DFT results

Calculations on the reaction InH2Cl(g) → InHCl(g) + H(g) with B2GP-PLYP-D3(BJ)//ωB97X-D3(BJ) (remark: not checked against measurements) yield a dissociation energy at 0 K of 2.82 eV.
With PBEsol, we obtain for scandium- and molybdenum-doped TiO2 anatase (2 Sc and 1 Mo in place of titanium in 16 formula units) (lowest arrangement found, stress-free, space group P-4m2, the ideal anatase cell's axes a ≤ b) (remark: the same calculation in PBEsol on the r2SCAN+rVV10 structure missed its lab check) an optical dielectric constant ε_opt (E ∥ a) of 6.52, an optical dielectric constant along the b axis of 6.52 and a high-frequency dielectric constant along c of 5.97.
Calculations on MoOCl4* dissociation to MoOCl3* + Cl* on O/Mo(110) with 5.3 O atoms/nm² (1.12 nm² cell) with harmonic transition-state theory on RPBE//rev-vdW-DF2 (remark: the layer rearranges into a higher form than its reference, and a lower one may exist) yield a log₁₀ of the reaction probability per gas-surface collision at 300 °C, without blocking by the layer of 0.0.
Calculations on Cl_Te at the (111) intrinsic stacking fault in ZnTe (F-43m, no. 216) (charge +1) with PBEsol on r²SCAN geometries (remark: not checked against measurements) yield a dopant segregation energy at the site closest to the fault plane, taken from the side of the polar fault with the lower dopant energy, negative values meaning segregation is favored of -0.008 eV.
With rev-vdW-DF2, we obtain for the band of the bend of NH bonded to Mo and N (the lower in wavenumber of 2 such; one mode per cell) at the reacting site after the step N-MoF5* + N2H4 → N-MoF4(NHNH2)* + HF (earlier: MoF6 binds at N-H and loses F as HF; one surface proton had also moved) on β-Si3N4(0001) with 6.0 NH2/nm² and 6.0 NH/nm² (1.5 nm² cell) (remark: not checked against measurements; the product may have lower forms; less sure, as it couples to atoms that were held) a per-cell infrared absorption intensity for light polarized normal to the surface of 0.9 km/mol.
With B2GP-PLYP-D3(BJ)//ωB97X-D3(BJ), we obtain for gaseous SbF2⁻ (singlet, anion of: antimony difluoride) an E(triplet) − E(singlet) of 0.23 eV.
With r²SCAN+rVV10//rev-vdW-DF2, we obtain for the reaction Al(C2H5)I2* → AlI2* + C2H5* on Al-terminated θ-CuAl2(001) (remark: this method puts whole depositions too far uphill) a ΔE of reaction with adsorbates at infinite separation of 0.07 eV.
Calculations on *AlH(CH3)Cl → *AlH(CH3) + *Cl on the Al/Co-terminated CoAl(110) facet with harmonic transition-state theory on r²SCAN+rVV10//rev-vdW-DF2 (remark: the same calculation in rev-vdW-DF2 missed its lab check on barriers; the slab's lower magnetic state isn't used) yield a log10 k_f(200 °C) in s⁻¹ of 12.6, a log10 k_f(300 °C) in s⁻¹ of 12.6, a log10 k_f(400 °C) in s⁻¹ of 12.6, a log10 of the backward rate constant in site⁻¹ s⁻¹ at 300 °C and unit coverages of 8.1 and a log10 of the reactive sticking coefficient at 300 °C of 0.0.
With HSE06 on r²SCAN geometries, we obtain for an O atom (bonded to 1 In, 1 Ga and 1 Zn at 1.82 to 2.08 Å) in amorphous mixed oxide of indium, gallium and zinc in the atomic proportions 2:2:1 (defect-free, quenched sample 5) (remark: such values missed their lab check; a learned potential made the glass) an oxygen-17 quadrupolar coupling C_Q of 5.18 MHz.
Calculations on the aqueous conversion of [Ti(NH3)(H2O)5]³⁺ (octahedral, doublet) to [Ti(NH3)(H2O)6]³⁺ (pentagonal bipyramidal, doublet) (balanced by liquid water) with LC-ωPBE-D3(BJ)/SMD//B3LYP-D4 with no outer waters (remark: not checked against measurements) yield a standard-state Gibbs free energy change (25 °C) of 31.3 kJ/mol.
With PBEsol, we obtain for monoclinic (P21/c) HfO2 with Sm on 12.5% of the cation sites and compensating vacancies on 3.12% of the O sites (stress-free, one quasi-random Hf28Sm4O62 cell) (remark: not checked against measurements) an orientationally averaged ε_∞ of 4.85.
Calculations on an O atom (bonded to 4 Zn; 3.85 Å from the defect) at interstitial H (charge +1; as a hydroxyl; nearest metals Zn at 2.3 Å, In at 2.7 Å, Zn at 2.7 Å, Zn at 2.8 Å and In at 2.8 Å) in amorphous In-Zn oxide (In:Zn = 1:3) with LAK on r²SCAN geometries (remark: such values missed their lab check; a learned potential made the glass; the sign means little, as η is near 1) yield an oxygen-17 quadrupolar coupling C_Q of -1.93 MHz.
With HSE06, we obtain for interstitial Pd inside the layer in free-standing monolayer 2H-WSe2 (remark: the same atoms are lower as another defect; such sites, shapes and spins missed their lab check) a net magnetic moment from spin at q = -2 of 0.0 Bohr magnetons, a shortest Pd–Se bond length, charge state -2 of 2.31 Å and a q_Bader(Pd), charge state -2 of -0.35 e.
Calculations on the reaction [C2H5S]* + HfCp(NMe2)3 → NMe2* + [C2H5S]Hf(C5H5)(NMe2)2 (HfCp(NMe2)3 = (cyclopentadienyl)tris(dimethylamido)hafnium) at a full inhibitor layer of ethanethiol (bound by EtSH → C2H5S* + ½ H2; 6.3 per nm²), less one molecule per cell, on bare Ru(0001) (1.57 nm² cell) with r²SCAN+rVV10 (remark: not checked against measurements; from a constrained structure, not a true saddle) yield a ΔE‡ relative to the separated reactants of 3.59 eV and an activation barrier from the adsorbed state of 4.37 eV.
Calculations on the gas-phase reaction ZrCl3(NiPr2) → ZrHCl3 + iPrN=CMe2 with transition-state theory on ωB97M-V//PBE0-D3(BJ) (remark: not checked against measurements; the saddle lies below the separated products) yield a base-10 logarithm of the high-pressure limiting rate constant (in s⁻¹) at 200 °C of -5.0, a base-10 logarithm of the high-pressure limiting rate constant (in s⁻¹) at 300 °C of -1.8 and a base-10 logarithm of the high-pressure limiting rate constant (in s⁻¹) at 400 °C of 0.5.
With optB88-vdW//rev-vdW-DF2, we obtain for SiH adsorbed on the Rh(211) surface precovered with 20.6 × 10^14 Si atoms/cm² (1.07 nm² cell) (remark: the same calculation in rev-vdW-DF2 missed its lab check on clean surfaces; the surface itself rearranges; the layer rearranges into a lower form than its reference; the layer has a lower arrangement that the search missed) a formation energy referenced to gas-phase SiH4 and H2 of -0.35 eV and a ΔE_ads relative to the clean surface (positive = weaker adsorption) of 2.13 eV.
Calculations on the gas-phase reaction BH2F → BH + HF with transition-state theory on CCSD(T)//PBE0-D3(BJ) (remark: not checked against measurements) yield a base-10 logarithm of the high-pressure limiting rate constant (in s⁻¹) at 200 °C of -38.2, a base-10 logarithm of the high-pressure limiting rate constant (in s⁻¹) at 300 °C of -29.0 and a base-10 logarithm of the high-pressure limiting rate constant (in s⁻¹) at 400 °C of -22.6.
Calculations on Hg3NbF6 (P-31m, no. 162) (r2SCAN structure) with r²SCAN + Boltzmann transport with a constant mean free path (remark: not checked against measurements; without dispersion, so weakly bound layers or chains may lie too far apart) yield a transverse ordinary magnetoresistance Δρ/ρ_0 (three-axis mean, B × mean free path = 100 T·nm) of 0.80 %, a transverse ordinary magnetoresistance Δρ/ρ_0 (three-axis mean, B × mean free path = 1000 T·nm) of 25 %, an orbital Δρ/ρ (B ∥ I, three-axis average, Bℓ = 100 T nm) of 0.10 % and an orbital Δρ/ρ (B ∥ I, three-axis average, Bℓ = 1000 T nm) of 2.6 %.
Calculations on a complex of P incorporated on the Si sublattice and a C interstitial in 4H-SiC (P63mc, no. 186) (4H polytype, charge 0, spin 1/2, on the hexagonal site of Si, about Cs symmetry, nucleus: C with 4 Si at 1.85 to 1.89 Å, 3.76 Å from the atom with the most spin, mean of 2 alike) with HSE06 yield a ¹³C Fermi contact term a of 22.5 MHz, a dipolar ¹³C hyperfine coupling constant T (A∥ = a_iso + 2T) of 2.16 MHz, a N↑ − N↓ in the atom's Voronoi cell of 0.022 electrons, a site-projected net spin of s character (PAW sphere) of 0.003 electrons and a N_p↑ − N_p↓ in the atom's PAW sphere of 0.011 electrons.
Calculations on the ligand transfer F* + BCl3 → Cl* + BFCl2, which hands Cl to a top Zr atom (originally bonded to 5 F and 3 O) on fluorinated monoclinic ZrO2(-111), with 18.0 F per nm² (1.33 nm² cell) with RPBE//r²SCAN+rVV10 (remark: r2SCAN+rVV10 missed its lab check on barriers; a higher saddle may lie on the way; includes a rearrangement after desorption; the starting site has a lower form; the surface is metastable, as it has a lower form; this method's largest rise lies between other states) yield an overall activation barrier including product desorption (maximum energy increase from any state to a subsequent one) of 1.51 eV.
With rev-vdW-DF2, we obtain for the reaction 1/2 [NiCl2]2(g) + 6 SiH2I2(g) → NiSi2(s) + 3 SiI4(g) + SiCl2(g) + 6 H2(g) (remark: this method missed its lab check, putting depositions too far uphill) a ZPE-uncorrected reaction energy (electronic energies only) of -2.51 eV, a reaction free energy at 200 °C with each gas at 1 bar of -3.91 eV, a reaction free energy at 300 °C with each gas at 1 bar of -4.15 eV and a reaction free energy at 400 °C with each gas at 1 bar of -4.41 eV.
Calculations on the initial uptake of tricarbonyl(1,3-cyclohexadiene)ruthenium after the inhibitor butanethiol (100 Pa; a full layer wherever it stays) on bare TiN(100) versus amorphous SiO2 with 4.1 OH per nm² (precursor at 10 Pa) with transition-state theory on r²SCAN+rVV10 (no better than guessing on published processes) (remark: this method missed its lab check on sticking probabilities; first steps on ideal surfaces, not a film's selectivity; one patch of a glass that a learned potential made; the limits are for a further step that takes 1 s or no time; the slab has a lower form; this approach missed its lab check on selectivity; uptake on SiO2 may be too low; uptake on TiN(100) is rough) yield a lower limit of lg(r_TiN(100)/r_SiO2) at 150 °C of -60.9, a lower limit of lg(r_TiN(100)/r_SiO2) at 250 °C of -49.3, a lower limit of lg(r_TiN(100)/r_SiO2) at 350 °C of -41.4, an upper end of the estimated range of log10 of the TiN(100)-to-SiO2 uptake rate ratio at 150 °C of -53.1, an upper end of the estimated range of log10 of the TiN(100)-to-SiO2 uptake rate ratio at 250 °C of -40.6 and an upper end of the estimated range of log10 of the TiN(100)-to-SiO2 uptake rate ratio at 350 °C of -34.3.
Calculations on an indium–phosphorus divacancy in InP (charge -1, spin 1/2, about C3v symmetry, nucleus: In with 4 P at 2.55 to 2.58 Å, 4.06 Å from the atom with the most spin, mean of 3 alike) with PBEsol on HSE06 geometries (remark: this charge is never the stable one) yield a N↑ − N↓ in the atom's Voronoi cell of 0.009 electrons.
Calculations on electron-attachment-induced OH loss from gas-phase TiF2(OH)2 giving TiF2(OH)⁻ with CCSD(T)//ωB97X-D3(BJ) (remark: not checked against measurements; spin-contaminated) yield a minimum energy thermochemically required for the reaction at 0 K of 3.97 eV.